First-principles data

Task: estimate the DFT-HSE06 result for CdMoF6 in R-3 (lattice parameters set to ZnMoF6 values).
Answer: magnetic moment 0.25 μB per atom